Compound & Case & Functional & Remark & E_t − E_v (+2/+1), 4H-SiC [eV] \\
\hline
N_C–H complex near the interface between SiO2 and the polar faces of 4H-SiC & in the 4H-SiC, 3.9 Å away from interface 1 with SiO2, Si face (0001) & r²SCAN & one site in one model; a metastable level in HSE06; the passivant doesn't stay bonded at the defect; its depth differs with its charge; the same calculation in HSE06 missed its lab check & 1.26 \\